* Li2FeSiO4 in Amm2: PBEsol density ρ 3.283 g/cm³, mean NN distance 1.769 Å, lattice constant a 6.178 Å, lattice parameter b 6.173 Å, c lattice constant 8.584 Å, mean distance d_avg of the 4 nearest atoms from the Fe site 1.987 Å
* OsIrS4 in P2/m: rVV10 density ρ 7.710 g/cm³, mean NN distance 2.400 Å, lattice constant a 5.023 Å, lattice parameter b 3.531 Å, c lattice constant 6.202 Å, interaxial angle β in the conventional cell 90.10 deg